GGA-PBEsol predicts that orthorhombic Mo₂N [Pnnm] has a density of 9.57 g/cm³ and a states at Fermi level of 0.60 per eV per atom. In experiments on Mo2N (fcc, Fm-3m), the density is 9.46 g/cm³.